Calculated properties

Compound & System & Functional & Remark & Result \\
\hline
OSG (SiCOH) with two methyl groups per three Si atoms (modeled as Si$_{27}$C$_{18}$O$_{45}$H$_{54}$) & reaction Si-CH3 + H2O → Si-OH + CH4 of one molecule with one Si-CH3 bond, unreacted molecule next to one representative bond, d(Si–C) = 1.84 Å, attacked Si bound to 3 O + 1 C, leaving C to 3 H + 1 Si, angles to the bond at C = 109°, 110°, 113° & r²SCAN+rVV10 & the glass is a bond-switching model & Bader charge on the attacked Si atom 3.15 e; QTAIM charge of the leaving C atom -0.76 e; Bader charge on the O atom of the molecule -1.26 e; net atomic charge of the transferred H from Bader analysis 0.63 e \\
a-SiC:H with 42 at.% H (modeled as Si$_{40}$C$_{44}$H$_{60}$) & reaction Si-CH3 + NH3 → Si-NH2 + CH4 of one molecule with one Si-CH3 bond, at one 1.86 Å bond picked for a low product, with the attacked Si bonded to 4 C, and the leaving C to 3 H and 1 Si at angles of 107°, 113° and 114° to the bond, at the transition state & r²SCAN+rVV10 & the glass is a bond-switching model & Bader charge on the attacked Si atom 2.70 e; QTAIM charge of the leaving C atom -0.38 e; Bader charge on the N atom of the molecule -1.50 e; net atomic charge of the transferred H from Bader analysis 0.52 e \\